First-principles data

| formula | space group | system | expt. | theory | remark | result |
|---|---|---|---|---|---|---|
| ordered CdSe0.5S0.5 | P6_3mc, #186 | - | - | GGA-PBE | - | volume 28.1 Å³ per atom |
| PbHgSe2 | - | 2D slab, -0.75% biaxial strain in its plane | - | DFT-LDA | - | reciprocal of the direction-averaged inverse hole effective mass 0.104 m0; strain-induced change in total energy 0.939 meV per atom; mean normal membrane stress (tension positive) -0.496 N/m |
| ordered AlAs0.5Sb0.5 | R3m, #160 | +0.75% biaxial strain in the (0001) plane | - | PBE+D3 | - | volume 26.7 Å³ per atom |
| ordered chalcopyrite zinc tin phosphide | - | -1.5% uniaxial strain along [001] | unstrained ZnSnP2 (I-42d): band gap 1.45 eV (298 K) | PBE+D3(BJ) | - | calculated electronic band gap 0.89 eV |
| ordered In0.75Ga0.25P0.5As0.5 | R3m, #160 | - | - | r²SCAN | - | volume 25.7 Å³ per atom |
| ordered Ge0.125Si0.875 | R3m, #160 | +0.8% biaxial strain in the (0001) plane | - | GGA-PBEsol | - | effective mass of electrons 0.27 m0 |
| ordered Ta0.5Nb0.5SbO5 | Pm, #6 | -0.75% biaxial strain in the (100) plane | - | PET-OMAD-S (machine-learned potential) | - | volume 13.7 Å³ per atom |
| ordered Mg0.25Cd0.25Zn0.5Te | Pm, #6 | - | - | MACE-MPA-0+D3(BJ) (machine-learned potential) | without LO-TO splitting | ω_max(Γ) 258 cm^-1 |